Computed values

compound; space group; method; result; experiment
BiBa₂Sb₂; Immm; PBEsol; "ρ_calc 6.81 g/cm^3; density of states at the Fermi level 0.45 per eV per atom"; -
ZnGa2SiN4; Pmn21; r²SCAN; "ρ_calc 5.55 g/cm^3; signed distance to the hull of all other phases (positive above) 1 meV/atom; atomisation energy per atom 4.68 eV/atom"; -
AgBI₄; I4̄; r2SCAN+rVV10; "ρ_calc 4.97 g/cm^3; atomisation energy per atom 2.68 eV/atom"; -
AmCl3; P63/m; r²SCAN; "ρ_calc 5.73 g/cm^3; signed distance to the hull of all other phases (positive above) -98 meV/atom; atomisation energy per atom 3.86 eV/atom"; density = 5.87 g/cm³ (hexagonal, 298 K)
TaBiOF₆; P2₁; r²SCAN; "ρ_calc 5.99 g/cm^3; signed distance to the hull of all other phases (positive above) 24 meV/atom; atomisation energy per atom 5.08 eV/atom"; -
Mo₂KSbO₈; P1̄; r²SCAN; "ρ_calc 4.29 g/cm^3; signed distance to the hull of all other phases (positive above) -4 meV/atom; atomisation energy per atom 5.15 eV/atom"; -
ordered K₀.₅Li₀.₅Br; Cmc2₁; r²SCAN; "ρ_calc 2.91 g/cm^3; signed distance to the hull of all other phases (positive above) 5 meV/atom; atomisation energy per atom 3.13 eV/atom"; -
SiCH₂Br₂; C2/m; r2SCAN+rVV10; "ρ_calc 2.85 g/cm^3; signed distance to the hull of all other phases (positive above) 59 meV/atom; atomisation energy per atom 3.84 eV/atom"; -